Simulation summary

- α-cristobalite SiO<sub>2</sub>(101) with a single-silanol density of 4.9 nm⁻², band of the bend of OH bonded to Si (the higher in wavenumber of 2 such; one mode per cell) at the reacting site before the step Hf-O-H* + ZnEt2 → Hf-O-ZnEt* + C2H6 (earlier: HfCl4 binds at O-H and loses Cl as HCl, then H2O replaces the grafted group's Cl with OH, releasing HCl (three times)), 1.6 nm² supercell: rev-vdW-DF2 (remark: not checked against measurements) infrared intensity I<sub>⊥</sub> (per cell, field perpendicular to the surface plane) 26 km/mol
- amorphous Sc2O3, one triplet O2 molecule: rev-vdW-DF2 on r2SCAN+rVV10 geometries (remark: not checked against measurements; a learned potential made the glass; the search can miss sites where the gas takes an electron or reacts; for the intact gas, which may also react with the glass; may be too low, as a cell with no path isn't counted; in some cells what the saddle joins is unconfirmed, or the gas is partly an ion, which semilocal DFT favours, or some of the gas's spin passes to the glass, or a lower path may be missing, or the top is approximate, as no saddle converged, or one of the path's saddles is unconfirmed, so the barrier may be too low) median permeation activation energy E<sub>P</sub> (4 cells, maximum along the most favorable pathway through the glass, measured from the free gas) 3.67 eV, median diffusion activation energy E<sub>D</sub> (4 cells, maximum along the most favourable pathway through the glass, measured from the most stable site) 2.52 eV
- hydroxylated m-HfO<sub>2</sub>(-111) with terminal and bridging OH coverages of 2.3 and 2.3 nm⁻², C atom (in a molecule with no bond to the surface; bonded to 3 C and Ru; one of 2 alike) of intact adsorbed Ru(EtCp)2, 0.76 nm⁻² coverage: r2SCAN+rVV10 length of the shortest carbon–carbon bond 1.43 angstrom, largest bonded C–C distance 1.50 angstrom, bonded C–Ru distance 2.18 angstrom, vertical position with respect to the top non-H surface atom prior to adsorption 4.0 angstrom
- free-standing (110) slab of tetragonal (P42/nmc) ZrO<sub>2</sub> with 6 cation layers, Miller indices referred to a 3.6 × 3.6 × 5.2 Å cell, 2 NH<sub>3</sub> adsorbed per 26 Å² surface cell on each side: one-shot HSE06 on r2SCAN+rVV10 orbitals and geometries (remark: not checked against measurements; the bare film is only metastable; it may have no barrier to the lower form; only metastable) ΔE per adsorbed NH<sub>3</sub> with respect to the clean film (negative when adsorption is favored) -0.662 eV